{"formula": "Ba3PbN", "sg": "No. 194", "xc": "DFT (r2SCAN)", "modulus of rigidity (G) [GPa]": 6, "elastic modulus [GPa]": 18}
{"formula": "kesterite AgCuZnSnSe4", "xc": "r2SCAN+rVV10", "modulus of rigidity (G) [GPa]": 20, "elastic modulus [GPa]": 54}
{"formula": "La3Cu28SiO48", "sg": "No. 1", "xc": "r2SCAN+U", "modulus of rigidity (G) [GPa]": 85, "elastic modulus [GPa]": 220}
{"formula": "HoAu3", "sg": "No. 59", "xc": "DFT (r2SCAN)", "modulus of rigidity (G) [GPa]": 32, "elastic modulus [GPa]": 87}
{"formula": "AgMg3Cr8F48", "sg": "P-1", "xc": "r2SCAN+U+rVV10", "modulus of rigidity (G) [GPa]": 16, "elastic modulus [GPa]": 40}
{"formula": "NiGeO3", "sg": "C2/c", "xc": "r2SCAN+U+rVV10", "modulus of rigidity (G) [GPa]": 71, "elastic modulus [GPa]": 185}
{"formula": "TiTa2Mo", "sg": "No. 216", "xc": "DFT (r2SCAN)", "modulus of rigidity (G) [GPa]": 45, "elastic modulus [GPa]": 126}
{"formula": "Na6Pb3P4S16", "sg": "R3m", "xc": "DFT (r2SCAN)", "modulus of rigidity (G) [GPa]": 14, "elastic modulus [GPa]": 36}
{"formula": "Ag5Au4Zn2", "sg": "C2/m", "xc": "DFT (r2SCAN)", "modulus of rigidity (G) [GPa]": 22, "elastic modulus [GPa]": 61}
{"formula": "Ag6CdCl8", "sg": "Fm-3m", "xc": "r2SCAN+rVV10", "modulus of rigidity (G) [GPa]": 10, "elastic modulus [GPa]": 28}
{"formula": "CaHf4Se8", "sg": "No. 166", "xc": "r2SCAN+rVV10", "modulus of rigidity (G) [GPa]": 32, "elastic modulus [GPa]": 77}
{"formula": "LaTi2N2", "sg": "No. 71", "xc": "DFT (r2SCAN)", "modulus of rigidity (G) [GPa]": 92, "elastic modulus [GPa]": 226}